Calculated properties

We ran PET-MAD-S 1.6 (machine-learned potential) on Cu3In2AlO6 [C2/m] (+4.5% uniaxial strain along [001], other dimensions held) and found that its energy relative to the unstrained cell is 20.62 meV/atom and its uniaxial stress, positive in tension is 11.53 GPa.
When K2ClBr [R-3m] (+0.5% biaxial strain in the (0001) plane) is calculated with MACE-MPA-0 (machine-learned potential), the energy relative to the unstrained cell is 0.154 meV/atom and the mean in-plane stress, positive in tension is 0.138 GPa.
When MgCuZn [Imma] (uniaxially strained by +3% along [100], zero transverse strain) is calculated with GGA-PBEsol (remark: doubtful), the energy relative to the unstrained cell is 6.736 meV/atom.
When ordered Hf0.5Zr0.5O2 [P21/m] (strained +2.25% in shear between [001] and [010]) is calculated with GGA-PBE, the energy relative to the unstrained cell is 1.027 meV/atom and the shear stress is 1.286 GPa.
When Cr3P [I-4] (+1% biaxial strain in the (001) plane) is calculated with GGA-PBE (remark: doubtful), the energy relative to the unstrained cell is 3.110 meV/atom and the mean in-plane stress, positive in tension is 4.118 GPa.
When ordered Si0.5Sn0.5 [Cm] ((001) biaxial strain, ε = -1.5%) is calculated with PET-OMAD-S (machine-learned potential), the energy relative to the unstrained cell is 3.455 meV/atom and the mean in-plane stress, positive in tension is -1.384 GPa.
When ordered SnS1.25Se0.75 [P3m1] ((0001) biaxial strain, ε = -1.5%) is calculated with PBE+D3(BJ), the energy relative to the unstrained cell is 5.041 meV/atom and the mean in-plane stress, positive in tension is -2.205 GPa.
When B20 iron monosilicide ((111) biaxial strain, ε = +0.5%) is calculated with GGA-PBE, the energy relative to the unstrained cell is 0.748 meV/atom and the mean in-plane stress, positive in tension is 2.334 GPa.
When W3MoS8 [Imm2] (+2% biaxial strain in the (010) plane, other dimensions held) is calculated with PET-OMat-S+D3(BJ) (machine-learned potential), the energy relative to the unstrained cell is 11.92 meV/atom and the mean in-plane stress, positive in tension is 5.199 GPa.
We ran rigid-ion Morse (force field) on ordered Zr0.25Ti0.75O2 [P-4m2] (under uniaxial strain of +1.5% in the [110] direction) and found that its energy relative to the unstrained cell is 1.822 meV/atom and its uniaxial stress, positive in tension is 3.196 GPa.
We ran SevenNet-l3i5 (machine-learned potential) on Eu2PtAu [Fm-3m] ((001) biaxial strain, ε = +1.2%) and found that its energy relative to the unstrained cell is 1.718 meV/atom and its mean in-plane stress, positive in tension is 0.911 GPa.
We ran PET-MAD-S 1.6 (machine-learned potential) on a sheet of ordered Sb2Se0.5Te2.5 (in-plane strain: +0.5%, biaxial) and found that its energy relative to the unstrained cell is 0.356 meV/atom and its mean in-plane stress, positive in tension is 0.364 N/m.
We ran RPBE on a sheet of BiSbSeTe2 (in-plane strain: +2%, biaxial) and found that its energy relative to the unstrained cell is 5.633 meV/atom and its mean in-plane stress, positive in tension is 1.358 N/m.
We ran GGA-PBEsol on Ga3Al2As4Sb [R3m] ((0001) biaxial strain, ε = +1.6%) and found that its energy relative to the unstrained cell is 5.255 meV/atom and its mean in-plane stress, positive in tension is 2.224 GPa.
When tungsten disulfide [P63/mmc] ((0001) biaxial strain, ε = -3%) is calculated with PBE+D3(BJ), the energy relative to the unstrained cell is 32.07 meV/atom and the mean in-plane stress, positive in tension is -10.22 GPa.
When Ti8C5 [R-3m] ((11-20) biaxial strain, ε = +1%) is calculated with PET-OMat-S (machine-learned potential), the energy relative to the unstrained cell is 2.795 meV/atom and the mean in-plane stress, positive in tension is 3.576 GPa.
We ran GFN1-xTB (tight binding) on InGaP2 [P3m1] (+3% uniaxial strain along [11-20]) and found that its energy relative to the unstrained cell is 5.625 meV/atom and its uniaxial stress, positive in tension is 2.488 GPa.
We ran GGA-PBEsol on Cd5S2Se2Te [I-4m2] (+1.5% (100) biaxial strain, out-of-plane dimension fixed) and found that its energy relative to the unstrained cell is 3.821 meV/atom and its mean in-plane stress, positive in tension is 1.673 GPa.
When TlInAsBr [Fmmm] ((100) biaxial strain, ε = -2%) is calculated with PET-OMat-S (machine-learned potential), the energy relative to the unstrained cell is 2.784 meV/atom and the mean in-plane stress, positive in tension is -0.753 GPa.
When Sn2Si2CGe3 [R3m] ((0001) biaxial strain, ε = -3%) is calculated with GFN1-xTB (tight binding), the energy relative to the unstrained cell is 18.20 meV/atom and the mean in-plane stress, positive in tension is -4.343 GPa.
When LiMnO2 [P-1] (-4.5% biaxial strain in the (001) plane, other dimensions held) is calculated with MACE-MPA-0+D3(BJ) (machine-learned potential), the energy relative to the unstrained cell is 51.53 meV/atom and the mean in-plane stress, positive in tension is -20.96 GPa.
We ran PET-OMat-S (machine-learned potential) on Pt2Ni2GeSi3 [Pm] ((010) biaxial strain, ε = -1%) and found that its energy relative to the unstrained cell is 1.556 meV/atom and its mean in-plane stress, positive in tension is -1.746 GPa.
When ZrPdSn [F-43m] ((111) biaxial strain, ε = -1.5%) is calculated with MACE-MPA-0 (machine-learned potential), the energy relative to the unstrained cell is 6.207 meV/atom and the mean in-plane stress, positive in tension is -3.094 GPa.
We ran CHGNet 0.3.0 (machine-learned potential) on alpha-CsCl [Pm-3m] (-0.75% biaxial strain in the (001) plane) and found that its energy relative to the unstrained cell is 0.424 meV/atom and its mean in-plane stress, positive in tension is -0.235 GPa.